Simulation summary

| Formula | Symmetry | System | Functional | Remark | Result |
|---|---|---|---|---|---|
| tetragonal Al₇NP₆ | I4̄m2 | - | DFT-r2SCAN | without LO-TO splitting | ω_max(Γ) 543 cm-1 |
| monoclinic Hf₂ZrS₄Se₂ | Cm | - | rev-vdW-DF2 | - | ΔH_f -1.65 eV atom⁻¹ |
| monoclinic K₂LiF₃ | C2/c | - | DFT-PBEsol | - | average electron effective mass 0.60 m0 |
| tetragonal Rb₂HfCl₄Br₂ | I4/mmm | - | DFT-PBEsol | doubtful | average electron effective mass 1.37 m0 |
| tetragonal Na₂N₃Br | P4/mbm | - | DFT-PBEsol | - | average volume per atom 16.9 Å^3/atom |
| MgZn5Se4Te2 | P31m | - | DFT-r2SCAN | without LO-TO splitting | ω_max(Γ) 266 cm-1 |
| Hg5Se3Te2 | R3m | - | Stillinger-Weber (force field) | - | polycrystalline shear modulus in the Voigt-Reuss-Hill approximation 16.32 GPa; Hill-averaged Young's modulus 43.88 GPa; second-order elastic constant C11 70.22 GPa; second-order elastic constant C12 36.24 GPa; second-order elastic constant C13 33.96 GPa; second-order elastic constant C33 74.36 GPa |
| cubic Li₂PdSb | F4̄3m | - | DFT-PBEsol | - | N(E) within ~0.2 eV of E_F 0.308 states/eV per atom; mean Fermi velocity ⟨v_F⟩ 8.177 10⁵ m/s; polycrystalline shear modulus in the Voigt-Reuss-Hill approximation 31.41 GPa; Hill-averaged Young's modulus 82.82 GPa; second-order elastic constant C11 91.70 GPa; second-order elastic constant C12 68.12 GPa |
| rhombohedral Hf₃Al₂B₄ | R32 | ε_[11̄00] = -1.6%, uniaxial | HISS | - | calculated VBM–CBM gap 0.00 eV |
| NaHS | P21/m | - | DFT (LDA) | - | average volume per atom 15.5 Å^3/atom |
| rhombohedral VPbO₂ | R3̄m | ε_[112̄0] = +1%, uniaxial | optB88-vdW | - | N(E) within ~0.2 eV of E_F 0.910 states/eV per atom; mean Fermi velocity ⟨v_F⟩ 2.262 10⁵ m/s; degree of spin polarisation around E_F 89.95 %; maximum site-projected spin moment 1.670 μB |
| rhombohedral ordered Mg₀.₅Zn₀.₅O | R3m | (0001) in-plane biaxial strain of -2% | DFT-PBEsol | doubtful | hole effective mass (harmonic mean over directions) 0.737 m0 |
| chalcopyrite ZnSiP2 | I-42d | - | DFT-PBEsol | - | average volume per atom 18.7 Å^3/atom |
| Zr3CuAu2Ga3Sn3 | P-1 | - | DFT-HSE06 | - | average volume per atom 18.8 Å^3/atom |
| In4Ga2Sb5As | P3m1 | - | PBEsol+D3 | - | average volume per atom 31.3 Å^3/atom |
| tetragonal Cs₂TlVSe₄ | I4̄2m | - | evGW0@PBEsol | - | calculated VBM–CBM gap 3.53 eV |